Computed values

Task: estimate the HSE06 result for Li<sub>4</sub>MgP<sub>2</sub> in R-3m.
Answer: volume 14.8 Å³/atom

Q: What does HSE06 give for Ga<sub>11</sub>P<sub>9</sub>Se<sub>2</sub>S in I2<sub>1</sub>2<sub>1</sub>2<sub>1</sub>?
A: The volume is 21.3 Å³/atom.

Q: What does r2SCAN+rVV10 give for CsNbBr6 in F-43m?
A: The volume is 36.9 Å³/atom.

Task: estimate the r²SCAN result for Lu<sub>2</sub>O<sub>2</sub>S in P-3m1.
Answer: volume 15.5 Å³/atom

Task: estimate the PBEsol result for Ba<sub>2</sub>PdTe<sub>4</sub> in Immm.
Answer: volume 35.7 Å³/atom

Q: What does r2SCAN+rVV10 give for Hf<sub>2</sub>TiGeO<sub>8</sub> in I-4?
A: The volume is 10.4 Å³/atom.

Q: What does r²SCAN give for Cd<sub>2</sub>Pb<sub>3</sub> in I4/mmm?
A: The volume is 27.5 Å³/atom.

Q: What does r²SCAN give for BaUO2F4 in I-4?
A: The volume is 21.8 Å³/atom.